DFT results

Q: What does CCSD(T)//ωB97X-D3(BJ) give for the gas-phase dissociative electron attachment e⁻ + PH2(NEtMe) → PH2⁻ + NEtMe (remark: not checked against measurements)?
A: The thermodynamic threshold energy at 0 K is 1.56 eV.

Q: What does HSE06 on r2SCAN geometries give for an In atom (with a share of the trapped electrons; neighbours O at 2.13, 2.15, 2.24, 2.31 and 2.52 Å; nearest metal In at 2.87 Å; 5.05 Å from the defect) at interstitial H (charge -1; as a hydroxyl; nearest metals Ga at 2.4 Å, Ga at 2.4 Å, Zn at 2.6 Å, Zn at 3.1 Å and Zn at 3.1 Å) in amorphous InGaZnO4 (remark: such values missed their lab check, which had only other elements; a learned potential made the glass; metals trap two of the electrons, and in HSE06 such forms are almost never as stable as charge +1; includes a lasting rearrangement of the glass)?
A: The indium-115 quadrupolar coupling C_Q is -272 MHz and the EFG asymmetry parameter η is 0.27.

Task: estimate the harmonic transition-state theory on r2SCAN+rVV10//rev-vdW-DF2 result for the CoSi(100) surface reaction SiHN(C(CH3)(NCH(CH3)2))(CH(CH3)2) → SiN(C(CH3)(NCH(CH3)2))(CH(CH3)2) + H (Co/Si termination, all species adsorbed) (remark: the same calculation in rev-vdW-DF2 missed its lab check on barriers; the slab's lower magnetic state isn't used).
Answer: log10 of the forward rate constant in s⁻¹ at 200 °C 9.2, log10 of the forward rate constant in s⁻¹ at 300 °C 9.9, log10 of the forward rate constant in s⁻¹ at 400 °C 10.4 and log10 of the backward rate constant in site⁻¹ s⁻¹ at 300 °C and unit coverages 11.1

Q: What does r2SCAN-D4//ωB97X-D3(BJ) give for TaCl2⁺ formation from gas-phase TaCl3 (e⁻ + TaCl3 → TaCl2⁺ + Cl + 2e⁻) (remark: not checked against measurements; a ground state's spin is unsure)?
A: The thermodynamic threshold energy at 0 K is 12.61 eV.

Task: estimate the r2SCAN+rVV10//rev-vdW-DF2 result for the reaction C2H4* → CH2CH* + H* on Si-terminated ZrSi2(021) (axes c < a < b) (remark: the same calculation in rev-vdW-DF2 missed its lab check; the barrier may be too low, as DFT didn't follow the whole path).
Answer: activation energy from the adsorbed reactant 0.96 eV and TS energy vs. gas-phase reactant -0.49 eV

Task: estimate the HSE06 on r2SCAN geometries result for a Ga atom (bonded to 4 O; 3.42 Å from the defect) at interstitial H (charge +1; as a hydroxyl; nearest metals In at 2.7 Å, Ga at 2.9 Å, In at 2.9 Å, Ga at 3.2 Å and Ga at 3.3 Å) in amorphous 1:2:1 indium-gallium-zinc oxide (remark: such values missed their lab check; a learned potential made the glass; includes a lasting rearrangement of the glass).
Answer: nuclear quadrupole coupling constant C_Q of ⁷¹Ga 9.9 MHz

Task: estimate the harmonic transition-state theory on RPBE//rev-vdW-DF2 result for NCCN* → CCN* + N* on Ir(111).
Answer: log10 of the forward rate constant in s⁻¹ at 200 °C 3.9, log10 of the forward rate constant in s⁻¹ at 300 °C 5.5, log10 of the forward rate constant in s⁻¹ at 400 °C 6.6 and log10 of the backward rate constant in site⁻¹ s⁻¹ at 300 °C and unit coverages -3.8

Q: What does r²SCAN give for a suspended (110)-oriented film, 0.73 nm in thickness, of Au (No. 225) (number of atomic layers N = 5)?
A: The N(EF) is 0.275 states/(eV atom).

Task: estimate the harmonic transition-state theory on r2SCAN+rVV10//rev-vdW-DF2 result for the reaction TiCpCl* → Ti(Cp)* + Cl* on Si-terminated TiSi(210) (axes b < c < a) (remark: the same calculation in rev-vdW-DF2 missed its lab check on barriers).
Answer: log10 of the forward rate constant in s⁻¹ at 200 °C 4.2, log10 of the forward rate constant in s⁻¹ at 300 °C 6.0, log10 of the forward rate constant in s⁻¹ at 400 °C 7.1 and log10 of the backward rate constant in site⁻¹ s⁻¹ at 300 °C and unit coverages 13.1

Task: estimate the HSE06-D3//r2SCAN+rVV10 result for AlMe2Cl adsorbed on fluorinated α-Al2O3(0001), with 5.1 terminal F and 5.1 bridging F per nm² (associative (non-dissociative) adsorption at 0.73 nm⁻²) (remark: not checked against measurements).
Answer: adsorption energy relative to ½ [AlMe2Cl]2 -1.08 eV

Task: estimate the rev-vdW-DF2 result for the reaction chain-C6* → CCCCC* + C* on Si-terminated MnP-type RhSi(011) (axes b < a < c) (chain-C6: a chain of bare carbon atoms) (remark: not checked against measurements).
Answer: ΔE of reaction with adsorbates at infinite separation 1.02 eV

Task: estimate the RPBE//r2SCAN+rVV10 result for the reaction Hf* + F* + Ga(NMe2)3(g) → Hf(NMe2)* + GaF(NMe2)2(g) at a top Hf atom (originally bonded to 5 F and 1 O) on amorphous HfO2 with 6.7×10¹⁴ F atoms/cm² (surface area of 1.19 nm² per cell) (remark: not checked against measurements; one patch of a glass that a learned potential made; the surface is metastable, as it has a lower form).
Answer: ligand uptake energy (negative = exothermic) 0.44 eV

Task: estimate the r²SCAN result for a Zn atom (bonded to 4 O; 3.63 Å from the defect) at an O vacancy holding one H (charge +1; as H on metal; the missing O was bonded to 1 In, 1 Ga and 2 Zn; nearest metals Zn at 1.9 Å, Ga at 1.9 Å, In at 2.2 Å, Zn at 2.4 Å and In at 3.4 Å) in amorphous 1:1:2 indium-gallium-zinc oxide (remark: such values missed their lab check; a learned potential made the glass).
Answer: ⁶⁷Zn quadrupolar coupling constant C_Q 15.5 MHz and EFG asymmetry parameter η 0.87

Task: estimate the DD-RSH-CAM result for Na_i in zircon-type HfSiO4 (remark: this charge state isn't settled).
Answer: distance between Na and its nearest neighbor O in the -1 charge state 1.98 Å

Task: estimate the r2SCAN+rVV10 result for the etch step *MoOF + *F → MoOF2(g) (the Mo is an adatom, and takes F from the terrace) on Mo(110) with 8.0 F per nm² on its terrace (1.12 nm² cell) (remark: other bonds change too).
Answer: molybdenum-fluorine distance in the transition-state geometry, for the bond that forms 2.50 Å, r‡(Mo-F), shorter of two cleaved bonds 2.75 Å, Mo-F distance at the transition state, a bond that the reaction breaks, longer of two 3.47 Å and lower bound on the magnitude of the transition-state imaginary frequency 222 cm⁻¹

Task: estimate the rev-vdW-DF2 result for Ru(0001) with adsorbed cyclo-C(CH2CH3)(O)CHCHCHCHCH.
Answer: net Bader charge of the adsorbate -0.78 e, ΔΦ_ads at an area of 1.02 nm² per adsorbate -0.89 eV and largest harmonic frequency of the adsorbed species 3052 cm⁻¹